[HSE06 ΔSCF on r2SCAN+rVV10 geometries] clean m-HfO₂(1̄11), surface Hf atom (bonded to 6 O, and to N of the adsorbate; 0.8 Å below the adsorbate-free surface's top heavy atom) beside intact adsorbed SiMe2(NMe2)2, coverage 0.76 per nm² (remark: its lab check passed, but had no case like this; at best metastable, as a reacted form is lower; less sure for a transition metal in a compound): core-level Hf 4f7/2 binding-energy shift (relative to the substrate's own line) = -0.11 eV